Simulation summary

crystal; case; method; remark; result
amorphous In-Ga-Zn oxide (In:Ga:Zn = 3:2:1); Ga atom (bonded to 4 O at 1.83 to 1.88 Å), defect-free, quenched sample 5; r²SCAN with semicore states; "such values missed their lab check; a learned potential made the glass"; ⁷¹Ga quadrupole coupling constant (C_Q) 14.3 MHz
non-crystalline In-Ga oxide of metal composition In:Ga = 1:1; "H atom (neighbours Ga at 1.64 Å (which has 3 O), In at 1.91 Å (4 O); nearest O at 2.29 and 2.40 Å) at an O vacancy holding one H (charge -1; as H on metal; the missing O was bonded to 1 In and 3 Ga; nearest metals In at 1.5 Å, Ga at 1.7 Å, Ga at 2.1 Å, Ga at 2.7 Å and Ga at 3.0 Å)"; HSE06 on r²SCAN geometries; "such values missed their lab check, which had only other elements; a learned potential made the glass; metals trap two of the electrons, and in HSE06 such forms are almost never as stable as charge +1; includes a lasting rearrangement of the glass"; "²H quadrupolar coupling constant (C_Q) 0.075 MHz; η_Q 0.40"